| crystal | symmetry | system | method | remark | ²⁹Si a_iso [MHz] | ²⁹Si anisotropic HFCC A_aniso (A∥ = A_iso + 2A_aniso) [MHz] |
|---|---|---|---|---|---|---|
| diamond cubic Si | Fd-3m | Sn on Si's site next to Zn on Si's site, charge -1, spin 1/2, about C3v symmetry, nucleus: Si with 4 Si at 2.35 to 2.36 Å, 7.67 Å from the atom with the most spin, mean of 3 alike | DD-PBE0 on HSE06 geometries | the isotropic part lacks core polarization | -8.57 | -1.80 |
| 4H-SiC | P63mc | vacancy of C next to a vacancy of Si, 4H polytype, charge +1, spin 3/2, on the hexagonal site of C and the hexagonal site of Si, about C3v symmetry, nucleus: Si with 4 C at 1.84 to 1.90 Å, 1.84 Å from the atom with the most spin, mean of 6 alike | PBEsol on HSE06 geometries | a state with opposed spins is lower; not HSE06's ground state; not a gapped ground state in this method; the isotropic part lacks core polarization | 8.17 | 0.05 |